Simulation summary

Compound & Case & Method & Remark & Initial-state O 1s core-level binding energy shift relative to the O average in the defect-free film [eV] & O 1s BE shift (initial state only, same atom, defective minus pristine) [eV] \\
\hline
amorphous Ga-Zn oxide (Ga:Zn = 2:1) & O atom (bonded to 2 Ga and 1 Zn; 3.73 Å from the defect) at an O vacancy with one H 2.2 Å away (charge -1; as H on metal; the missing O was bonded to 2 Ga and 1 Zn; the metals nearest to the vacant site are Ga at 1.2 Å, Zn at 1.9 Å, Ga at 2.4 Å, Ga at 2.7 Å and Zn at 3.1 Å) & r2SCAN & not checked against measurements; a learned potential made the glass; metals trap two of the electrons; without the cell's charged background, about 0.2 eV higher per unit of positive charge; with the core hole its sign may differ & -0.05 & -0.36 \\